Calculated properties

GGA-PBEsol run on trigonal Al5 Cu1 Ir1 Ta1 [P3m1] finished: E_form = -0.30 eV/atom
PBEsol+DMFT run on tetragonal ordered Fe3Ga0.5In0.5 [P4/mmm], on the lattice of Fe6GaAl finished: computed electronic band gap = 0.00 eV
vdW-DF-C09 run on orthorhombic Cd2 S1 Se2 Te1 Zn2 [Amm2] finished: volume per atom = 26.2 Å³/atom
GGA-PBEsol run on monoclinic Al3 In1 N3 P1 [Cm] finished: E_form = -0.64 eV/atom
PET-OMat-S (machine-learned potential) run on tetragonal Au1 Pd12 Sn3 [P4/mmm], -1% uniaxial strain along [001] finished: volume per atom = 16.3 Å³/atom
r²SCAN run on hexagonal N2 Pb1 Si1 Ti4 [P-6m2] finished: C33 = 275.9 GPa, C44 = 94.98 GPa, VRH Poisson's ratio = 0.282, longitudinal sound speed in the polycrystalline material = 6.210 km s⁻¹, polycrystalline transverse sound velocity = 3.423 km s⁻¹, θD^el = 474.5 K
PET-MAD-S 1.6 (machine-learned potential) run on orthorhombic Ca1 La1 Li1 S1 Se2 [Cmcm] finished: lowest optical phonon frequency at Γ (imaginary shown as negative) = 55.04 cm-1
r²SCAN run on tetragonal Cd1 Mg1 S4 Zn2 [I-4m2] finished: E_form = -0.91 eV/atom
HSE run on trigonal Hg3 S5 Se3 Zn5 [P3m1] finished: computed electronic band gap = 0.71 eV
HSE run on orthorhombic Ga2 In2 N5 Y1 [Immm] finished: computed smallest valence-to-conduction band gap at the same k-point = 1.631 eV
SCAN run on cubic Co1 In2 [Fm-3m], on the lattice of PdIn2 finished: density of states within about 0.2 eV of the Fermi energy = 0.388 states/eV per atom, ⟨vF⟩ = 9.564 10⁵ m/s, spin polarization around the Fermi energy = -12.66 %, highest spin magnetic moment among all atomic sites = 1.912 μB
GGA-PBEsol run on tetragonal Fe1 Ir1 Pt6 [I4/mmm], +2% biaxial strain in the (001) plane, other dimensions held finished: density of states within about 0.2 eV of the Fermi energy = 0.929 states/eV per atom, spin polarization around the Fermi energy = 11.35 %, highest spin magnetic moment among all atomic sites = 3.189 μB, magnetocrystalline anisotropy energy (positive for an easy axis) = -0.404 meV/atom, E_MCA/V (easy axis positive) = -4.287 MJ/m³, orbital part of the moment on the most strongly magnetic element = 0.073 μB
GGA-PBEsol run on monoclinic copper germanium sulfide [Cc], -2% biaxial strain in the (100) plane (remark: doubtful: two programs disagree under PBEsol) finished: strain energy = 8.019 meV/atom
PBEsol+DMFT run on tetragonal Ni2 Pd1 Pt2 Ru1 [P4/mmm], +2% biaxial strain in the (001) plane finished: maximum dynamically screened moment of a d shell in the paramagnetic state = 0.392 μB, largest equal-time local magnetic moment of any d shell = 1.621 μB, quasiparticle mass renormalization = 1.846
r²SCAN run on cubic Co1 Ga1 Ni1 Ta1 [F-43m] (remark: doubtful: a missing or small moment may come from starting with too little spin, or none) finished: volume per atom = 12.9 Å³/atom
HSE run on tetragonal indium monosulfide [I4/mmm] finished: a-axis lattice constant = 3.983 Å, c = 11.21 Å, mass density = 5.487 g/cc, nearest-neighbor distance averaged over all atoms = 2.506 Å; vs measured: InS (Pnnm): density 5.18 g/cm³